DFT results

Q: What does HSE06 give for Na2WO4 (Fd-3m)?
A: The total magnetic moment per atom is 0.0 μB/atom.

Task: estimate the r²SCAN result for orthorhombic KAgPd$_2$F$_6$ (Pmn2$_1$, No. 31).
Answer: total magnetic moment per atom 0.0 μB/atom

Q: What does r²SCAN give for triclinic Na$_5$CoO$_4$F$_2$ (P$\bar{1}$, No. 2)?
A: The total magnetic moment per atom is 0.0 μB/atom.

Task: estimate the r²SCAN result for Ce2Sn3As5 (R-3m) (remark: the magnetic order is undecided).
Answer: total magnetic moment per atom 0.2 μB/atom